First-principles data

At the diffusion Monte Carlo on cohesion (with LDA's fixed nodes) level, CsSbO3 (space group R-3, #148) shows a cohesive energy by diffusion Monte Carlo of 4.19 eV per atom.

According to revTPSS, LaMn2P2 (space group I4/mmm, #139) has a volume of 16.3 Å³ per atom.

At the DFT (r2SCAN) level, the (10-12) surface of Fe3Rh (space group P-6m2) shows a surface energy of 1.99 J/m².

According to an optimally tuned hybrid with spin-orbit coupling, cesium magnesium triiodide (space group P63/mmc, #194) has a calculated band gap of 5.45 eV. Experimentally, it has a band gap of 4.8 eV (CsNiCl3 type, approximate value).

According to DFT (r2SCAN), Ag2ZrTeO6 (space group R3, #146) has a density of 6.31 g/cm³, an energy above competing phases of 47 meV/atom and a cohesive energy of 4.63 eV/atom.

At the DFT (r2SCAN) level, orthorhombic distrontium silicide shows a bulk modulus of 31 GPa.

According to DFT (r2SCAN), the (31-1) surface of Zn2Sn2AsP3 (space group C2) (remark: may be polar) has a surface energy of 0.90 J/m².

At the DFT (r2SCAN) level, Y2Ni2Ga7Ge (space group I4mm, #107) shows an energy of formation of -0.55 eV per atom.